Calculated properties

Q: What does r2SCAN meta-GGA give for the (10-10) surface of Nb2PdAl3 (space group P63/mmc) (4.5 Å film)?
A: The density of electronic states g(E) within roughly 0.2 eV on either side of the Fermi level is 0.913 states/eV per atom.